First-principles data

r2SCAN+rVV10 with HSE06 band edges gives cubic RbF(100) on cubic NaCl(100) a valence band offset ΔEv (positive if lower in NaCl) of -1.56 eV and a conduction band offset ΔEc (positive if lower in NaCl) of -0.501 eV.
r2SCAN+rVV10 with HSE06 band edges predicts that HfO2(010) [Pbca] on rhombohedral CaCN2(01-12) has a valence band offset ΔEv (positive if lower in CaCN2) of -1.32 eV and a conduction band offset ΔEc (positive if lower in CaCN2) of -0.163 eV.
r2SCAN+rVV10 with HSE06 band edges gives Cmcm Ta3N5(001) on F-43m GaSb(110) a valence band offset ΔEv (positive if lower in GaSb) of -1.79 eV and a conduction band offset ΔEc (positive if lower in GaSb) of -0.168 eV.
r²SCAN gives the amorphous Sr2Ta2O7/4H-SiC insulator-semiconductor interface (remark: a learned potential made the glass) a density of the dielectric of 5.97 g/cm3 and a high-frequency dielectric constant of the insulator of 3.29.
r2SCAN+rVV10 with HSE06 band edges gives chalcopyrite-type CuPN2(110) on hexagonal MoS2(0001) a valence band offset ΔEv (positive if lower in MoS2) of -0.117 eV and a conduction band offset ΔEc (positive if lower in MoS2) of 1.73 eV.
r2SCAN+rVV10 with HSE06 band edges predicts that monoclinic BiO2(100) on cubic HfO2(110) has a valence band offset ΔEv (positive if lower in HfO2) of -0.0679 eV and a conduction band offset ΔEc (positive if lower in HfO2) of -3.19 eV.
HSE06 + SOC predicts that the InP/InxAl1−xAs (x = 0.5) heterojunction, coherently strained to (110)-oriented InAs has a conduction band offset ΔEc (positive if lower in InP) of 0.159 eV, a valence band offset ΔEv (positive if lower in In0.5Al0.5As) of -0.187 eV, a calculated Eg(InP) of 0.844 eV and a calculated Eg(In0.5Al0.5As) of 0.816 eV.
r2SCAN+rVV10 predicts that hexagonal MoTe2(0001) with a trigonal BaZnO2(0001) overlayer has a work of separation of 0.457 J/m², a minimum distance across the interface d_min of 2.81 angstrom and an interface dipole Δ of 0.112 eV.
r2SCAN+rVV10 predicts that Fd-3m Si(100) on P42/nmc HfO2(001) has a work of separation of 1.36 J/m², a minimum distance across the interface d_min of 1.71 angstrom and an interface dipole Δ of 0.497 eV.
r2SCAN+rVV10 gives tetragonal InGaSb2(100) [zincblende (110)] with a fcc Rh(110) overlayer (remark: this method failed a lab check: work of separation) a work of separation of 3.30 J/m².
r2SCAN+rVV10 with HSE06 band edges predicts that trigonal BaMg2P2(0001) on trigonal BaMg2As2(0001), lattice match 3 has a valence band offset ΔEv (positive if lower in BaMg2As2) of -0.511 eV and a conduction band offset ΔEc (positive if lower in BaMg2As2) of -0.328 eV.
r2SCAN+rVV10 with HSE06 band edges predicts that hexagonal ScAl3C3(0001) on hexagonal InGaO3(0001) has a valence band offset ΔEv (positive if lower in InGaO3) of 3.37 eV and a conduction band offset ΔEc (positive if lower in InGaO3) of 0.800 eV.
r2SCAN+rVV10 gives cubic ZrOS(100) with a cubic VN(100) overlayer (remark: this method failed a lab check: work of separation) a work of separation of 1.73 J/m².
r2SCAN+rVV10 gives fergusonite NdNbO4(110) with a Chevrel-phase Mo3Te4(10-11) overlayer (remark: this method failed a lab check: work of separation) a work of separation of 0.584 J/m².
r2SCAN+rVV10 gives Zn(0001) on La2O3(0001) (A-type sesquioxide structure) an interfacial distance of 2.53 angstrom.
r²SCAN gives Ta4GaC3 (tantalum gallium carbide) (space group P63/mmc) a theoretical density of 13.58 g/cm3, an energy relative to the most stable decomposition products of -8 meV atom⁻¹, an E_coh per atom of 7.85 eV per atom and a DOS at the Fermi level of 0.30 per eV per atom.
r2SCAN+rVV10 predicts that a film of Cu3Au(111) on K-terminated KMgF3(001) has an interfacial distance of 3.08 angstrom.
r²SCAN predicts that L21 Cu2HfAl(110) has an electron work function of 4.51 eV.
r2SCAN+rVV10 predicts that orthorhombic Zn2SnO4(010) [spinel (110)] with a cubic CdS(110) overlayer has a work of separation of 1.36 J/m², a minimum distance across the interface d_min of 2.23 angstrom and an interface dipole Δ of 0.262 eV.
r2SCAN+rVV10 gives fcc Cu(110) with a hexagonal Hf(0001) overlayer, lattice match 4 a work of separation of 3.70 J/m², a minimum distance across the interface d_min of 2.47 angstrom and a work function difference (Hf minus Cu) of 0.0169 eV.
HSE06 + SOC gives the In0.625Al0.375As0.9375P0.0625/AlxGa1−xSb (x = 0.875) heterojunction, coherently strained to (001)-oriented GaSb a conduction band offset ΔEc (positive if lower in In0.625Al0.375As0.9375P0.0625) of 0.897 eV, a valence band offset ΔEv (positive if lower in Al0.875Ga0.125Sb) of -0.332 eV, a calculated Eg(In0.625Al0.375As0.9375P0.0625) of 0.829 eV and a calculated Eg(Al0.875Ga0.125Sb) of 1.39 eV.
r2SCAN+rVV10 with HSE06 band edges gives tetragonal AlInAs2(100) [zincblende (110)] on tetragonal CuGaS2(110) a valence band offset ΔEv (positive if lower in CuGaS2) of -0.438 eV and a conduction band offset ΔEc (positive if lower in CuGaS2) of -1.22 eV.
r2SCAN+rVV10 with HSE06 band edges gives cubic GaN(110) covered by rhombohedral PdCoO2(01-12) (remark: this method failed a lab check: a barrier's change between two metals on one substrate) a φBn of 1.12 eV and a φBp of 1.88 eV.
r2SCAN+rVV10 gives tetragonal GeO2(100) with a tetragonal Si3Ge(210) [diamond structure (310)] overlayer a work of separation of 1.52 J/m², a minimum distance across the interface d_min of 1.62 angstrom and an interface dipole Δ of -0.681 eV.